We ran PET-OMat-S+D3(BJ) (machine-learned potential) on MgZn4S3Se2 in R3m and found that its heat of formation is -0.90 eV/atom.

When a neutral vacant Ge site (Va_Ge) (next to 1 Ge and 3 Sn) in trigonal Sn2SiGe3 in P3m1, no. 156 (24-atom supercell, referenced to the pure elements) is calculated with DFT-PBE (remark: doubtful: it includes the strain energy of another functional's geometry), the formation energy E_f is 1.07 eV.

When the (0001) facet of hexagonal diamond Sn (film thickness: 11.4 Å, termination: H) is calculated with DFT-PBEsol, the surface energy referenced to the bulk and molecular H2 is 0.384 J/m².

We ran SevenNet-l3i5 (machine-learned potential) on a sheet of Al3BN4 (remark: doubtful: the cell and its end members may not have kept one structure) and found that its enthalpy of mixing from the two-dimensional end members BN and AlN of the same structure type is 177.2 meV atom⁻¹.